Calculated properties

[MACE-MPA-0 (machine-learned potential)] intermetallic RhCo2Pt2 in C2/m, monoclinic: bulk elastic modulus = 237 GPa
[DFT (PBEsol)] neptunium cobalt germanide (NpCo2Ge2) in I4/mmm, tetragonal: spin polarization around the Fermi energy = 71.19 %
[PBE0@PBE] BaSrZr2O6 in Imm2, +1% uniaxial strain along [100]: computed band gap Eg = 6.04 eV
[DFT (PBEsol)] Sc2In2As3F3 in C2, monoclinic: E_f = -1.66 eV per atom